Calculated properties

Calculations on Sr4ZnCuO6 in C2/m with PBEsol (remark: doubtful) yield an electron effective mass of 1.96 electron masses.